| Compound | Symmetry | Functional | Remark | Energy of mixing from Nb3AlCN3 and Ta3AlCN3 in the Pmm2 structure [meV/atom] |
|---|---|---|---|---|
| orthorhombic TaNb$_2$AlCN$_3$ | No. 25 | LAK | doubtful: it includes the strain energy of another functional's geometry | 13.70 |
| Ta2NbAlCN3 | Pmm2 | DFT (PBE) | doubtful: the cell and its end members may not have kept one structure | -19.73 |